DFT results

We ran HSE06 hybrid DFT on the (10-10) facet of MnNi5 (P-62m) (film thickness 7.4 Å) (remark: doubtful: it includes the strain energy of another functional's geometry) and found that its surface energy is 1.65 J/m2.

We ran PET-MAD-S 1.6+D3(BJ) (machine-learned potential) on the (010) facet of SrTaF7 (P2_1/m) (film thickness 7.2 Å) and found that its surface energy is 0.40 J/m2.

When the (110) surface of TaMoO4 (I41md) (9.7 Å film) is calculated with r2SCAN meta-GGA, the surface energy is 1.36 J/m2.

We ran r2SCAN meta-GGA on the (010) facet of In2AlSb3 (Imm2) (film thickness 20.3 Å) and found that its surface energy is 0.46 J/m2.

When the (11-20) facet of Cs2NaMnH6 (P-3m1) (film thickness 12.4 Å) is calculated with MS0 (remark: doubtful: it includes the strain energy of another functional's geometry), the surface energy is 0.25 J/m2.

We ran r2SCAN meta-GGA on the (010) surface of MgVO3 (Cmcm) (5.1 Å film) and found that its surface energy is 0.88 J/m2.

We ran DFT (PBEsol) on the (11-20) facet of In2Ga2N3As (P3m1) (film thickness 3.5 Å) and found that its surface energy is 0.65 J/m2.

When the (010) surface of YSeO3F (P21/m) (14.0 Å film) is calculated with rev-vdW-DF2 (remark: doubtful: it includes the strain energy of another functional's geometry), the surface energy is 0.51 J/m2.